thermal ALD of NiSi on Ni/Si-terminated NiSi(010) (axes b < a < c) from NiCp(NO), then SiH3CH3, doses: 10 Pa for 2 s then 100 Pa for 10 s, with 5 s purges by a mean-field microkinetic model on RPBE//rev-vdW-DF2 (worse than guessing on published processes) (remark: this model missed its lab check; growth from the precursor alone may be false; the model has no sink for the precursor's carbon, so any that stays limits growth; no growth of NiSi, with solid Si3N4 favoured; that may be false, as this functional puts deposition too far uphill) => net Ni loading per cycle at T = 100 °C 0.00 atoms/nm², net Si loading per cycle at T = 100 °C 0.00 atoms/nm², net Ni loading per cycle at T = 300 °C 0.00 atoms/nm², net Si loading per cycle at T = 300 °C 0.00 atoms/nm², net Ni loading per cycle at T = 400 °C 0.00 atoms/nm², net Si loading per cycle at T = 400 °C 0.00 atoms/nm²